DFT results

r2SCAN predicts that an oxygen divacancy in HfSiO4 (hafnium silicate) in I41/amd, tetragonal (most stable configuration of each charge state) (remark: not checked against measurements) has a relaxation volume (charge +4, Fermi level at the valence band top) of 5.1 Å³, a relaxation volume (charge +4, Fermi level at the conduction band bottom) of 21.0 Å³, a slope of the formation energy with tensile biaxial strain in the (001) plane (charge +4, Fermi level at the valence band top) of -111 meV/% and a slope of the formation energy with tensile strain under uniaxial stress along [100] (charge +4, Fermi level at the valence band top) of -53 meV/%. PBEsol gives an Al substitutional on Si in PtSi (platinum silicide) in Pnma, orthorhombic (remark: the crystal distorts easily, so it may depend on the cell) a relaxation volume (192-site supercell) of 0.5 Å³, a distance from the defect atom to the nearest Pt atom of 2.50 Å and a Bader charge of the Al defect atom of 2.05 e.